Calculated properties

We ran RPBE-D3//r2SCAN+rVV10 on AlMe2(OiPr) adsorbed on hydroxylated hexagonal La2O3(0001), with 10.0 OH per nm² (non-dissociative adsorption, θ = 0.83 nm⁻²) (remark: not checked against measurements; one of several forms of this termination; counts from the monomer, though the vapour can be largely dimers; the surface is metastable, as it has a lower form) and found that its adsorption energy E_ads (negative = exothermic) is -2.59 eV. We ran r2SCAN-D4//ωB97X-D3(BJ) on the gas-phase dissociative electron attachment e⁻ + SbH2(OMe) → SbH(OMe)⁻ + H (remark: not checked against measurements) and found that its thermodynamic threshold energy at 0 K is 1.50 eV. We ran LDA on Dy-doped wurtzite AlN with Dy on 8.33% of cation sites (zero stress, one Al44Dy4N48 special quasirandom structure (SQS)) (remark: not checked against measurements) and found that its cell parameter a is 3.148 Å and its c-axis length is 4.990 Å. When WI3 on W(110) is calculated with detailed balance with unit sticking on r2SCAN+rVV10//rev-vdW-DF2 (remark: the same calculation in rev-vdW-DF2 missed its lab check on binding energies; a bond is so stretched that an adsorbate may be little more than its pieces; some starts fell apart, so it may be short-lived), the log₁₀ of the desorption rate coefficient in s⁻¹ at 200 °C is -62.5, the log₁₀ of the desorption rate coefficient in s⁻¹ at 300 °C is -48.4 and the log₁₀ of the desorption rate coefficient in s⁻¹ at 400 °C is -38.5. We ran HSE06-D3//r2SCAN+rVV10 on HfCl4 adsorbed on a free monolayer of MoSe2 (coverage 0.66 per nm², intact) (remark: not checked against measurements) and found that its adsorption energy E_ads (negative = exothermic) is -0.80 eV. We ran r2SCAN-D4//ωB97X-D3(BJ) on the protonolysis channel of the gas-phase TiI4 + (CH3)2NNH2 reaction leading to Ti(CH3N(CH3)NH)I3 + HI (remark: the same calculation in ωB97M-V missed its lab check on transition metals' reaction enthalpies) and found that its enthalpy change of the reaction at 298 K is -7.6 kJ mol⁻¹. When L12 NbZn3 is calculated with PBEsol + Boltzmann transport (remark: the same calculation in r2SCAN missed its lab check), the electron mean free path λ at 295 K, from the ρλ product and the phonon-limited resistivity is 13.8 nm and the current-weighted electron MFP at 295 K is 14.7 nm. When the reaction C6H11O* + H2O → C6H12O + OH* at a full inhibitor layer of 3-hexyne (bound by hexyne + H* → C6H11*; 2.8 per nm²) on Cu2O(100) with a bridging OH density of 5.6 nm⁻², as a model of the native oxide on Cu (1.43 nm² periodic slab, gas held at 10 Pa) is calculated with transition-state theory on rev-vdW-DF2//r2SCAN+rVV10 (remark: r2SCAN+rVV10 missed its lab check on layers' densities and losses; the reference surface relaxed to a lower form), the log10(k_rev/s⁻¹) at 250 °C is 11.0 and the log10 of the fraction of impinging molecules that react at 250 °C is -8.6.